Simulation summary

Q: What does r2SCAN-D4//PBE0-D3(BJ) give for the gas-phase reaction Sr(iPrCp)2 → Sr(iPrCp) + iPrCp (remark: not checked against measurements)?
A: The bond dissociation enthalpy at 298 K is 355.0 kJ/mol.

Task: estimate the transition-state theory with Eckart tunneling on CCSD(T)//ωB97X-D3(BJ) result for MoOCl$_4$ + AlH(CH$_3$)$_2$ → MoH(O)Cl$_3$ + Al(CH$_3$)$_2$Cl (gas-phase ligand exchange) (remark: not checked against measurements; in ωB97M-V at 300 °C it's limited by collisions, so only an upper bound; a lower saddle may exist; overstated, as the saddle lies below the reactants; its basis overbinds saddles with such heavy atoms, so the barrier is probably too low).
Answer: log10 of the rate constant in cm³ molecule⁻¹ s⁻¹ (100 °C, high-pressure limit) -9.5, log10 of the rate constant in cm³ molecule⁻¹ s⁻¹ (200 °C, high-pressure limit) -9.4, log10 of the rate constant in cm³ molecule⁻¹ s⁻¹ (300 °C, high-pressure limit) -9.4 and log10 of the rate constant in cm³ molecule⁻¹ s⁻¹ (400 °C, high-pressure limit) -9.4

Q: What does RPBE//rev-vdW-DF2 give for the surface reaction MoBr(ads) + H(ads) → Mo(ads) + HBr(ads) on Mo(111) (remark: probably too high; no saddle, and the path may rise further; the top lies below the separated reactants or products)?
A: The energy of the proposed path's top above the separately adsorbed reactants is 2.39 eV.

Task: estimate the r2SCAN+rVV10 result for carbon-doped penta-PdSe$_2$ monolayer, carbon on the selenium site, free-standing (remark: not checked against measurements).
Answer: formation energy when neutral (from graphite and solid Se) 3.24 eV

Q: What does transition-state theory on r2SCAN+rVV10 give for the reaction Si (adatom) + Ga (top layer) → Si (top layer) + Ga (adatom) (an adatom's exchange into the top layer) on GaN(11-20) clean surface (1.14 nm² surface cell) (remark: not checked against measurements; its electronic state is in doubt)?
A: The log10 of the rate constant of crossing the barrier in s⁻¹ (700 °C) is 8.3, the log10 of the rate constant of crossing the barrier in s⁻¹ (900 °C) is 9.1 and the log10 of the rate constant of crossing the barrier in s⁻¹ (1100 °C) is 9.6.

Task: estimate the rev-vdW-DF2 result for a single Se adatom on 4% biaxially tensile-strained freestanding monolayer 2H-WSe$_2$ (remark: not checked against measurements).
Answer: formation energy when neutral (from solid Se) 1.38 eV, formation energy when neutral (W-rich) 2.05 eV and formation energy when neutral (Se-rich) 1.38 eV

Task: estimate the HSE06 (relaxed in HSE06) result for substitutional F at the O site in amorphous InGaZnO$_4$ (original O coordination: 1 Ga at 1.89 Å, 2 Zn at 2.07 and 2.15 Å, 1 In at 2.13 Å, electron chemical potential at the CBM, referred to half a molecule each of F$_2$ and O$_2$) (remark: a learned potential made the glass; not checked against measurements; one site in one model).
Answer: formation energy (charge +1) -0.97 eV

Task: estimate the r2SCAN with HSE06 band edges result for palladium at an interstitial site in sinoite (N$_2$OSi$_2$) (remark: a lower state may be missing; less sure for a partly filled d or f shell; an unsure finite-size correction; the host's gap may be too narrow).
Answer: transition level above valence band (+2/+1) 0.68 eV and transition level below conduction band (+2/+1) 5.93 eV

Q: What does r2SCAN+rVV10 give for anatase-phase TiO$_2$ in which tin replaces 1 of the titanium atoms in 8 formula units ((001)-oriented film under -2% biaxial strain, space group P-42m) (remark: not checked against measurements; its symmetry isn't settled)?
A: The effective coordination number of Sn is 5.9, the largest displacement of Sn from its ideal site is 0.00 Å and the largest displacement of O from its ideal site is 0.14 Å.

Task: estimate the r2SCAN+rVV10 result for the etch step (*O)2SiF(OH) + HF(g) + NH3(g) → (*O)2SiF2 + H2O(g) + NH3(g) (HF replacing OH, with NH3 as the proton's relay) on amorphous SiO2 with 4.1 OH per nm² (at a site where one Si atom starts bonded to F at 1.59, O at 1.59, O at 1.61, O at 1.63 Å, 1.45 nm² cell) (remark: one patch of a glass that a learned potential made; one site of one small amorphous model; the reference surface relaxed to a lower form; the surface is metastable, as it has a lower form).
Answer: length of the new Si-F bond in the product 1.58 Å

Task: estimate the r2SCAN + transition-state theory with r2SCAN vibrations result for a missing cobalt atom in CoSi (space group #198) (remark: this method missed its lab check on diffusion in compounds).
Answer: log10 of the defect's own diffusion coefficient in cm²/s at 300 °C -29.6

Q: What does r2SCAN meta-GGA give for a single interstitial K atom in a-SiOCN:H with 11% H (Fermi level in the centre of the gap) (remark: not checked against measurements; the glass is a bond-switching model)?
A: The most stable charge state is 1 e.

Task: estimate the r2SCAN-D4//PBE0-D3(BJ) result for the gas-phase reaction Mo(OiPr)6 + NH3 → Mo(NH2)(OiPr)5 + iPrOH (remark: not checked against measurements; the barrier from the reactants' complex may be much higher).
Answer: activation enthalpy at 298 K (one step, from separated reactants) 86.5 kJ/mol

Task: estimate the DFT (PBEsol) result for the band of the symmetric C-H stretch of CH3 bonded to Si (2 modes per cell) at the reacting site after the step SiMe3(NMe2) → SiMe3* + NMe2* on bare AlN(10-10) (cell area 0.9 nm²) (remark: not checked against measurements; the product may have lower forms).
Answer: infrared intensity (per cell, field normal to the surface) 21 km/mol

Task: estimate the HSE06 hybrid DFT result for La on Hf's site in a stack of amorphous HfO2 and amorphous SiO2 between TiN(001) electrodes with 1.7 more O per nm² (2.9 Å from the electrode surface plane at interface 1 (a-HfO$_2$), coordinated by 1 N + 6 O, 8.6×10¹³ cm⁻²) (remark: one site in one model; includes a wider rearrangement of the stack; only its sign was checked against measurements).
Answer: shift of the electron barrier (positive if the effective work function rises) -0.09 eV

Task: estimate the optB88-vdW//rev-vdW-DF2 result for CH$_3$O on Al$_3$Sc(111) with mixed Al/Sc termination (surface cell area 1.16 nm²) (remark: not checked against measurements).
Answer: mean formation energy per adsorbate (0.9 per nm², against CH4(g), H2O(g) and H2(g)) -0.71 eV, mean formation energy per adsorbate (3.4 per nm², against CH4(g), H2O(g) and H2(g)) -0.62 eV, mean formation energy per adsorbate (5.2 per nm², against CH4(g), H2O(g) and H2(g)) -0.57 eV, mean formation energy per adsorbate (6.9 per nm², against CH4(g), H2O(g) and H2(g)) -0.49 eV, mean formation energy per adsorbate (8.6 per nm², against CH4(g), H2O(g) and H2(g)) -0.39 eV and mean formation energy per adsorbate (10.3 per nm², against CH4(g), H2O(g) and H2(g)) -0.25 eV

Q: What does rev-vdW-DF2 give for the process Mo(NH$_3$)Br$_2$(a) → Mo(HBr)(NH$_2$)Br(a) on a β-Mo$_2$N(001) slab terminated by Mo/N?
A: The N-H distance in the transition state (breaking bond) is 1.98 Å, the Br-H distance in the transition state (forming bond) is 1.47 Å, the magnitude of the transition state's imaginary frequency (rigid slab) is 370 cm-1, the net Bader charge on the adsorbate in the transition state is -0.40 e and the zero-point correction to the forward barrier is -0.18 eV.

Q: What does rev-vdW-DF2 give for cyclo[CCHCH(O)CHCHCH]* + * → cyclo[CCH(O)CHCCHCH]* + H* over W(110)?
A: The C-H distance in the transition state (breaking bond) is 1.68 Å, the magnitude of the transition state's imaginary frequency (rigid slab) is 992 cm-1, the net Bader charge on the adsorbate in the transition state is -2.36 e and the zero-point correction to the forward barrier is -0.19 eV.

Task: estimate the HSE06+rVV10 on r2SCAN+rVV10 geometries result for single Co atom on freestanding 1H-WSe$_2$ monolayer with an Se divacancy formed by removing the top and bottom Se atoms of one column (adsorption geometry, 79-atom sheet under periodic boundary conditions).
Answer: highest filled level relative to the vacuum (on the atom's side) -5.15 eV and lowest empty level relative to the vacuum (on the atom's side) -3.84 eV

Task: estimate the r2SCAN meta-GGA result for an O atom (bonded to 4 In; 3.91 Å from the defect) at interstitial H (charge -1; as a hydroxyl; nearest metals In at 2.6 Å, In at 2.7 Å, In at 2.8 Å, In at 2.8 Å and In at 3.1 Å) in In$_2$O$_3$ with an amorphous structure (remark: such values missed their lab check; a learned potential made the glass; it may ionize in a larger cell; metals trap two of the electrons, and in HSE06 such forms are almost never as stable as charge +1; includes a lasting rearrangement of the glass).
Answer: quadrupole coupling C_Q of ¹⁷O -1.29 MHz and field-gradient asymmetry η 0.08

Task: estimate the HISS result for a Ga dangling bond (backed by three N) with added Cl near the interface of Al2O3 on Al0.25Ga0.75N(0001) (distance from interface 1 0.8 Å, within Al$_{0.25}$Ga$_{0.75}$N, (0001) Ga-face in contact with Al$_2$O$_3$) (remark: one site in one model; a lower structure may be missing; the passivant also bonds to other atoms; the same calculation in HSE06 missed its lab check).
Answer: transition level above valence band of Al0.25Ga0.75N (+2/0) 0.47 eV

Task: estimate the HSE06 ΔSCF on r2SCAN+rVV10 geometries result for a Ga atom (bonded to 3 Cl, and to Si of the surface) of intact adsorbed GaCl3 on bare Si(100), with buckled dimers (p(2×2)) (coverage 0.85 per nm²) (remark: its lab check passed, but had no case like this; partly dissociated, with a bond stretched by over 18%; its calibration, in a metal, may not carry over; at best metastable, as a reacted form is lower; less sure, as electrons probably drifted into a level that the hole pulls down).
Answer: core-level Ga 2p3/2 binding energy (from the vacuum level of the adsorbate-free surface, calibrated to one measured line) 1123.55 eV

Q: What does r2SCAN+rVV10 give for a single Ru adatom on Ru(0001) with Au in a quarter of its top layer (remark: the slab's magnetism may be an artefact; the added element's arrangement is assumed)?
A: The distance to the nearest Ru atom (at the easiest hop's saddle) is 2.32 Å, the height above the clean surface's outermost atom (at the easiest hop's saddle) is 1.78 Å, the Bader charge (at the easiest hop's saddle) is 0.21 e and the magnitude of its Hirshfeld spin moment (at the easiest hop's saddle) is 2.51 μB.

Q: What does RPBE//r2SCAN+rVV10 give for the reaction O-H* + (O)2MoF4* → (O)3MoF3* + HF (later ligand exchange; following O-H* + MoF6 → O-MoF5* + HF and then O-H* + O-MoF5* → (O)2MoF4* + HF; the grafted Mo is bonded to two O and one OH of the surface) on α-Al$_2$O$_3$(0001), hydroxylated, 15.3 bridging OH groups/nm² (1.37 nm² surface cell) (remark: r2SCAN+rVV10 missed its lab check on barriers)?
A: The activation barrier is 0.61 eV, the reverse barrier (from the adsorbed products) is 0.44 eV and the overall barrier (largest rise from any state to a later one, desorption included) is 0.61 eV.